According to HSE06, an N atom (bonded to 3 Si at 1.79 to 1.82 Å; 2.4 Å from the defect's centre; 5.0 Å into the amorphous Si3N4 from the interface at the Ga face (0001) of GaN) at an N vacancy (charge -1; 3.7 Å into the amorphous Si3N4 from the interface at the Ga face (0001) of GaN) in a stack of Si3N4/GaN structure with polar interfaces (remark: one small model of the interface; includes a wider rearrangement of the stack; atoms move off their sites; a lower structure may be missing) has a N IAO charge (ground state) of -1.04 e.